Formula	Space group	Case	Method	Result
CdGe2SnO5	P3m1, no. 156	using the ZnGe2SnO5 cell parameters	rVV10	mean distance to the nearest neighbour 2.106 Å; mean distance from the Cd site to its 3 nearest neighbours 2.082 Å
HfZrC2	R-3m	+2.4% biaxial strain in the (11-20) plane, other dimensions held	DFT-PBEsol	density of states within about 0.2 eV of the Fermi level 0.153 states/eV per atom; mean Fermi velocity 5.908 10⁵ m/s; energy relative to the unstrained cell 25.56 meV/atom; mean in-plane stress, positive in tension 13.09 GPa